Within r2SCAN, the (001) NbGe surface in P2$_1$3 (12.7 Å thick film) is found to have a specific surface energy of 1.78 J m⁻².
Within PBEsol, the (110) Ca$_3$Mg$_2$Ga$_4$ surface in C2/m (12.4 Å thick film) is found to have a calculated energy gap of 0.00 eV.
RhSn$_4$ in P4/nbm was studied in PET-OMat-S (machine-learned potential), where its average volume per atom equals 24.1 A^3/atom.
Neutral Ar$_{i}$ in CsCl$_2$ in I4/mmm (30-atom host supercell) was studied in r2SCAN, where its calculated max. energy gap near E$_F$ equals 2.707 eV and its calculated energy gap between occupied and unoccupied states equals 2.707 eV.